Calculated properties

BGaN3Sb (space group P3m1), same cell size and shape as GaAlBN3
functional: r2SCAN+rVV10
DOS near E_F (about ±0.4 eV): 0.104 states/eV per atom